DFT results

## CsTlCl3 (space group Fm-3m)
r²SCAN results
magnetic moment per atom: 0.00 μB/atom

## LiCaH3 (space group Pm-3m)
r²SCAN+rVV10 results
magnetic moment per atom: 0.00 μB/atom

## trigonal AlCo2GeSi (space group P3m1, trigonal)
r²SCAN results
magnetic moment per atom: 0.00 μB/atom

## monoclinic UPaO4Cl2 (space group Cm, monoclinic)
r²SCAN+rVV10 results
magnetic moment per atom: 0.00 μB/atom